Computed values

At the r2SCAN+rVV10 level, a surface O atom (bonded to H and Hf, and to Al of the adsorbate; level with the adsorbate-free surface's top heavy atom) beside the adsorbed product of the step O-H* + AlCl3 → O-AlCl2* + HCl on amorphous HfO$_{2}$ with 6.7 OH groups/nm² (surface coverage 0.84 nm⁻²) (remark: one small patch, and a learned potential made the glass; the product may have lower forms) shows a bond length O-H of 0.96 Å, a bond length O-Hf of 2.19 Å and a bond length O-Al (to the adsorbate) of 1.82 Å.

At the r2SCAN on HSE06 geometries level, Ga on Al's site next to Li on Al's site in wurtzite AlN (P63mc) (charge +1, spin 3/2, about Cs symmetry, nucleus: Al with 4 N at 1.87 to 1.89 Å, 1.89 Å from the atom with the most spin, mean of 2 alike) (remark: the isotropic part lacks core polarization) shows an isotropic ²⁷Al hyperfine coupling a of -8.52 MHz and an axial ²⁷Al hyperfine coupling b (A∥ = a + 2b) of 0.33 MHz.

According to r2SCAN+rVV10, layered hexagonal (flat-constrained) Al$_{0.75}$Sc$_{0.25}$N anion-doped with O on 6.25% of anion sites and charge-compensated by vacancies on 2.08% of cation sites (epitaxially strained to the (0001) plane of the wurtzite phase at -3% biaxial strain, single Al$_{35}$Sc$_{12}$N$_{45}$O$_{3}$ SQS) (remark: not checked against measurements) has a lattice constant a of 3.125 Å and a lattice constant c of 4.664 Å.

At the ωB97M-V/SMD//B3LYP-D4 level, the aqueous cleavage of the Si-N bond of SiF2-NH in the ring SiF2NH(SiH2NH) (a cluster model of silicon nitride) by water (helped by H3PO4) (3 further explicit waters, etchant at 1 mol/L, associative path) (remark: this method missed its lab check; another path, with a much lower barrier, may be taken instead; ωB97M-V's Si-N barriers are far below those from measured etch rates) shows a Gibbs energy barrier at 25 °C (largest rise from the reactants or any minimum reached first) of 42.6 kJ/mol and a log10 of the Eyring rate per bond in s⁻¹ (25 °C, 1 mol/L of etchant) of 5.3.